Simulation summary

Calculations on Zn4ScGaO7 (space group P63/mmc, #194) with DFT (PBEsol) yield a bulk modulus K of 162 GPa.
With r²SCAN+D3(BJ), we obtain for C12H6S6 (space group C2/c, #15) (in the C12H6Se6 lattice) (remark: doubtful) a m_h* (harmonic average over directions) of 4.419 m_0.